First-principles data

Within a calculation of masses (PBEsol's bands fitted to HSE06's, without spin-orbit coupling), ScInF6 (space group R-3) (carriers: electrons) is found to have a minimum vertical separation between the two lowest conduction bands near the CBM (HSE06) of 1.35 eV.